DFT results

zinc-blende GaAs (space group F-43m), Os on Ga's site, charge 0, spin 1/2, about C3v symmetry, nucleus: As with 4 Ga at 2.45 to 2.46 Å, 6.24 Å from the atom with the most spin, mean of 3 alike; DD-PBE0 on HSE06 geometries (remark: sensitive to the k-mesh; the isotropic part lacks core polarization); A_iso(⁷⁵As): 73.8 MHz; ⁷⁵As anisotropic hyperfine constant b (A∥ = a + 2b): 5.82 MHz